First-principles data

PBE run on ZnMgO2 (P3m1, #156), (11-20) facet, 4.9-Å-thick slab finished: CBM depth below vacuum = 3.52 eV
r2SCAN run on Mn5O8 (C2/m, #12), neutral oxygen monovacancy (V_O) (site 2 of 3), 26-atom supercell (remark: doubtful: the moment doesn't fit the electron count, so bands are partly filled on this k-mesh) finished: calculated width of the largest electronic gap close to EF = 0.291 eV, calculated occupied-unoccupied gap = 0.000 eV
PBE run on Zr4C3N (R-3m, #166), oxygen at the nitrogen position (O_N), 1 out of 4 finished: density of states within about 0.4 eV of the Fermi energy = 0.197 states/eV per atom
PBE run on InScN2 (R-3m, #166), hafnium at the scandium position (Hf_Sc), 1 out of 7 finished: calculated width of the largest electronic gap close to EF = 1.898 eV, calculated occupied-unoccupied gap = 0.000 eV